Simulation summary

[DFT (PBEsol)] MgSe (R3m), +0.8% uniaxial strain along [1-100]: lowest optical phonon frequency at Γ (imaginary shown as negative) = 47.50 cm^-1, orientation-averaged phonon thermal conductivity at 300 K = 13.41 W/(m·K), lattice thermal conductivity perpendicular to the c axis at 300 K = 13.83 W/(m·K), phonon thermal conductivity along the c-axis at 300 K = 12.57 W/(m·K), mean phonon thermal conductivity κ_ph at 300 K, excluding phonon-isotope scattering = 14.27 W/(m·K)
[r2SCAN meta-GGA] tetragonal BaAgSn3 (I4mm), on the lattice of BaCuSn3: lowest optical phonon frequency at Γ (imaginary shown as negative) = 57.20 cm^-1